PBEsol gives Y2Ir2In (space group #71) (+1.5% biaxial strain parallel to (100)) (remark: without LO-TO splitting) a top optical phonon of 193 cm-1. optB88-vdW gives Nb2WMo (space group Fm-3m) a volume of 17.0 Å³/atom. r²SCAN+D3(BJ)-ATM gives bismuthinite (bismuth trisulfide) (under uniaxial strain of -0.8% in the [001] direction) a calculated band gap of 1.65 eV. As measured, unstrained Bi2S3 (orthorhombic, Pnma) has a band gap of 1.3 eV. PBEsol gives Cd2SnS2Te (space group P3m1) a hole mass (harmonic mean over directions) of 0.282 m_e.